First-principles data

Formula & Space group & Functional & Figure of merit ρ0λ [×10⁻¹⁶ Ω m²] & Smallest principal plasma frequency [eV] & Maximum Drude plasma frequency [eV] & Resistivity–mean free path product along the best axis [×10⁻¹⁶ Ω m²] & ρλ product along the least favorable axis [×10⁻¹⁶ Ω m²] \\
\hline
SrLaBi & P4/nmm & r2SCAN+rVV10 & 36.4 & 0.73 & 2.78 & 25.6 & 236 \\